crystal, space group, theory, result
RhMgEu, P-62m, r²SCAN, spontaneous magnetization 1.24 T; spin polarization P at the Fermi energy 51 %
AuNbHf₂, P4/mmm, r²SCAN, real part of the dielectric function at 633 nm -2.9; imaginary part of the relative permittivity at 633 nm 19